DFT results

BaSnSi3O9 in P-6c2, hexagonal (temperature: 600 K) was studied in r2SCAN, where its lattice thermal conductivity within one 100 nm grain (a) equals 1.4 W/(m K), its lattice thermal conductivity within one 100 nm grain (b) equals 1.4 W/(m K) and its lattice thermal conductivity within one 100 nm grain (c) equals 2.2 W/(m K).